DFT results

Ca2Pd6GeB (#166)
functional: r2SCAN
450 nm reflectance: 52 %
550 nm reflectance: 58 %
633 nm reflectance: 53 %
650 nm reflectance: 51 %